First-principles data

* TaN(001)–amorphous SiO2–TaN(001) junction with O added at an areal density of 4.0 nm⁻², mean line of the regular N atoms inside the electrode in a stack: LAK ΔSCF on r²SCAN geometries (remark: one small model of the interface) BE(N 1s) from the Fermi level after calibration against a single measured line 397.99 eV
* antiparallel bilayer of H-WTe2 on H-MoTe2 in AbA CbC stacking, sites lettered from the bottom, anions in capitals, strained to a common lattice: r²SCAN+rVV10 (remark: not checked against measurements) absolute K-point VBM position (referenced to the vacuum above) -4.879 eV, contribution of layer 1 from the bottom to the valence band maximum 1 %, contribution of layer 2 from the bottom to the valence band maximum 99 %, conduction band minimum at K relative to the top vacuum level -3.868 eV, CBM weight on layer 1 from the bottom 100 %, CBM weight on layer 2 from the bottom 0.00 %
* regular hafnium-oxygen bond near the interface of amorphous HfO2 on amorphous InGa3Zn2O8, 1.6 Å into the amorphous HfO2 from interface 2, total charge 0, reaction: Hf-O + HF → Hf-F + H-O: RPBE (remark: one path at one site in one model; a doubtful saddle; no saddle lies above both ends; more than one step, with one saddle converged; not checked against measurements) activation energy for the reverse reaction, Ea,r 1.01 eV
* the reaction Si2H6* → 2 SiH3* on Si-terminated CoSi2(111) precovered with 16.1 Si per nm², 1.12 nm² cell: harmonic transition-state theory on r²SCAN+rVV10//rev-vdW-DF2 (remark: the same calculation in rev-vdW-DF2 missed its lab check on clean surfaces' barriers) log10(kf/s⁻¹) at 200 °C 1.9, log10(kf/s⁻¹) at 300 °C 3.6, log10(kf/s⁻¹) at 400 °C 4.9, log₁₀(k_−1/s⁻¹), reverse step, per site with θ = 1 for each reacting adsorbate, T = 300 °C -8.8, log10 of the reactive sticking coefficient at 300 °C -8.7